{"formula": "Co5Pd4Ni3", "sg": "Cm", "case": "neutral Co vacancy (next to 6 Co, 5 Ni and 1 Pd), 36-atom cell, from the pure elements", "xc": "PBEsol", "defect formation energy [eV]": 1.86}
{"formula": "Al1 Ga1 La4 Ru4", "sg": "C2, No. 5", "xc": "r²SCAN", "ΔEf [eV/atom]": -0.44}
{"formula": "Fe4 Si3 Ti1", "sg": "P4/mmm, No. 123", "case": "neutral silicon-site vacancy (site 3 of 3), calculated in a cell of 32 atoms", "xc": "PBEsol", "D(E) averaged from about 0.4 eV below to about 0.4 eV above EF [states/eV per atom]": 0.635}
{"formula": "Zn3SiGe2P6", "sg": "C2", "xc": "r²SCAN", "harmonic mean of the directional hole effective masses [m0]": 0.233, "modulus of rigidity (Hill average) [GPa]": 56.27, "E_Hill [GPa]": 139.1, "enthalpy of mixing ΔH_mix from the P-4m2 end members ZnGeP2 and ZnSiP2 [meV atom⁻¹]": -0.524, "ν (Hill average)": 0.236, "isotropic aggregate VP [km/s]": 6.433}
{"formula": "InGaAl2NP3", "sg": "Cm", "xc": "PBEsol", "ΔEf [eV/atom]": -0.30}
{"formula": "ZrS", "sg": "I41md", "case": "Sn substituting for Zr, 1 in 18", "xc": "r2SCAN+D3(BJ)-ATM", "substitutional energy [eV]": 4.23}
{"formula": "Cu2 Ni1 Pd3 (110) surface", "sg": "P4/mmm, No. 123", "case": "6.2 Å slab", "xc": "PBEsol", "mean nearest-neighbor separation [angstrom]": 2.524, "z_max − z_min of the slab's atomic positions [angstrom]": 4.119, "shortest interatomic distance [angstrom]": 2.491}
{"formula": "Ge1 Te2 Y3", "sg": "P-3m1, No. 164", "xc": "PBEsol", "second-order elastic constant C33 [GPa]": 94.23, "second-order elastic constant C44 [GPa]": 55.66, "ν (Hill average)": 0.254, "isotropic aggregate VP [km/s]": 4.404, "polycrystalline shear wave velocity [km/s]": 2.529, "Debye temperature (elastic) [K]": 278.5}
{"formula": "Pb3 S2 Se1", "sg": "P2_1/m, No. 11", "xc": "r2SCAN+rVV10", "calculated lowest direct bandgap [eV]": 0.627}
{"formula": "Ba1 Cr1 O4", "sg": "I4_1/a, No. 88", "case": "chromium-site tungsten, on 1 of 10 sublattice sites", "xc": "r²SCAN", "remark": "doubtful: two programs disagree under PBEsol", "substitutional energy [eV]": -1.76}
{"formula": "Au11 Cu1 Si2", "sg": "Immm, No. 71", "case": "intermediate pair", "xc": "MACE-MPA-0 (machine-learned potential)", "defect–defect interaction energy (negative if attractive) [eV]": -0.044}
{"formula": "Mg1 N1 Zr3", "sg": "Pmmm, No. 47", "case": "nitrogen-site sulfur, on 1 of 6 sublattice sites", "xc": "SevenNet-l3i5 (machine-learned potential)", "substitutional energy [eV]": 1.55}
{"formula": "C14 Laves phase Na2Ba", "sg": "P6_3/mmc, No. 194", "case": "sodium-site tungsten (site 1 of 2), on 1 of 24 sublattice sites", "xc": "r²SCAN", "remark": "doubtful", "c [angstrom]": 11.98}
{"formula": "fluorite-type RaF2 (110) surface", "case": "9.0 Å slab", "xc": "HSE06", "ionization energy [eV]": 7.60}
{"formula": "MgSc4PtCu2", "sg": "R-3m", "case": "(10-10) surface, 6.7 Å film", "xc": "WC", "WF [eV]": 2.70}
{"formula": "rhombohedral KNbO3", "case": "potassium-site yttrium, on 1 of 7 sublattice sites", "xc": "r²SCAN", "lattice constant a [angstrom]": 5.661, "c [angstrom]": 6.939, "avg. dopant–NN distance (12 neighbors) [angstrom]": 2.763, "relative variation of the volume per atom [%]": -1.365}